Simulation summary

Compound; Case; Method; Remark; ⁷¹Ga QCC (C_Q) [MHz]; Asymmetry ηQ of the quadrupole coupling tensor
amorphous In-Ga-Zn oxide (In:Ga:Zn = 1:3:2); "Ga atom (bonded to 4 O; 3.56 Å from the defect) at an O vacancy holding one H (charge -1; as H on metal; the missing O was bonded to 1 In, 1 Ga and 1 Zn; nearest metals Zn at 1.5 Å, Ga at 1.6 Å, In at 2.4 Å, Ga at 3.1 Å and Zn at 3.3 Å)"; DFT (r2SCAN); "such values missed their lab check; a learned potential made the glass; the structure isn't a minimum in HSE06; metals trap two of the electrons, and in HSE06 such forms are almost never as stable as charge +1"; -8.3; 0.32
amorphous InGaZnO4 of low density (4.75 g/cm³); "Ga atom (with a share of the trapped electrons; neighbours O at 1.87, 1.89 and 1.94 Å; nearest metal In at 2.95 Å; 1.7 Å from the defect) at an O vacancy (charge 0; the missing O was bonded to 1 In, 1 Ga and 1 Zn; nearest metals In at 1.7 Å, Ga at 1.7 Å, Zn at 2.4 Å, Ga at 3.0 Å and Zn at 3.7 Å)"; LAK on r2SCAN geometries; "such values missed their lab check; a learned potential made the glass"; 16.4; 0.78